Simulation summary

HSE12s+SOC run on PtTe5, (100) surface slab, thickness ≈ 10 Å, Se substituted for the outermost Te finished: electronic DOS in a window of about ±0.2 eV centered on the Fermi energy = 0.376 states/eV per atom
SCAN+rVV10 run on TaRuRhGe, (100) surface slab, ~8 Å thick finished: electronic DOS in a window of about ±0.2 eV centered on the Fermi energy = 0.700 states/eV per atom
PBEsol+DMFT run on CoPt2Ni (110) in P4/mmm, No. 123, 3.8 Å thin film finished: maximum long-time d-shell magnetic moment in the paramagnetic phase = 1.901 μB, highest instantaneous on-site magnetic moment of the d electrons = 2.030 μB
AM05 run on Mg3Ni4P4 in C2/m, neutral B interstitial, 33-atom cell, from the pure elements (remark: doubtful: it includes the strain energy of another functional's geometry) finished: ΔEf = 1.50 eV
DFT (PBEsol) run on Fe4Rh5Zn (110) in P4/mmm, No. 123, 6.3 Å thin film finished: calculated bandgap = 0.00 eV
r²SCAN+rVV10 run on Sn2Ge2S3Se5 in Pm, No. 6, two-dimensional structure, 1 ML (remark: doubtful) finished: E_vac − E_CBM = 5.70 eV
HSE06 hybrid DFT run on Ba4Ag3Cu in Pmm2, No. 25, neutral Ba-site vacancy (V_Ba) (next to 5 Ag and 2 Cu), 32-atom simulation cell finished: electronic DOS in a window of about ±0.4 eV centered on the Fermi energy = 0.613 states/eV per atom
DFT (PBEsol) run on ZrTi2Pt9 in P-3m1, No. 164 finished: electronic DOS in a window of about ±0.4 eV centered on the Fermi energy = 0.600 states/eV per atom, enthalpy of mixing ΔH_mix from the Pm-3m end members TiPt3 and ZrPt3 = 9.883 meV atom⁻¹
DFT (PBEsol) run on NiVO4 in C2/m, No. 12 finished: calculated bandgap = 0.00 eV
PET-OMat-S (machine-learned potential) run on Y5PdCu4 in P4/mmm, No. 123, neutral antisite Pd on the Cu sublattice (Pd_Cu) (site 2 of 2), pure-element reservoirs, 40-atom supercell finished: ΔEf = -1.26 eV
BLYP run on Co3Si (001) in Cmcm, No. 63, 10.9 Å thin film (remark: doubtful: it includes the strain energy of another functional's geometry) finished: surface energy per unit area = 1.85 J/m^2
r²SCAN+rVV10 run on MnCo2Ge in Fm-3m, No. 225, Lu on the Mn site (Lu_Mn), 1 out of 8 finished: electronic DOS in a window of about ±0.4 eV centered on the Fermi energy = 0.371 states/eV per atom, spin polarization around the Fermi energy = 56.37 %, total magnetization of the cell = 36.16 μB, largest on-site spin moment = 3.337 μB